First-principles data

| crystal | space group | case | method | remark | calculated VBM–CBM gap [eV] |
|---|---|---|---|---|---|
| Sn4S5Se2Te | P3m1 | - | LDA | - | 0.00 |
| RuIn3 | P42/mnm | -2.4% uniaxial strain along [100] | HSE06 | doubtful: the k-points may have missed a band edge, or a crossing of bands | 0.54 |
| Cd2ScPd3 | P4/mmm | on the lattice of Mg2ScPd3 | HSE06 | - | 0.00 |
| nickel disilicide | Pnnm | - | N12 | - | 0.00 |
| PuSb | Fm-3m | +2.25% biaxial strain in the (001) plane | PBEsol | - | 0.00 |
| Ta4ZnPbC2 | P-6m2 | - | LDA | - | 0.00 |
| AgBi2S3Cl | P21/m | -2% equibiaxial strain in (001) | PBEsol | - | 0.63 |
| C2F6Hg2O6Se2 | P-1 | at 1.5 GPa | HSE06+D3 | - | 4.24 |
| Ag5Al4 | Immm | -1.2% biaxial strain in the (010) plane | r2SCAN | - | 0.00 |
| aluminium monoxide | Imm2 | -2% equibiaxial strain in (010) | TASK | - | 2.67 |
| MgCdCu3Ga | P63mc | - | MS0 | - | 0.00 |
| SrAl2ZrO6 | R32 | at the lattice parameters of BaAl2ZrO6 | QSGW | - | 6.34 |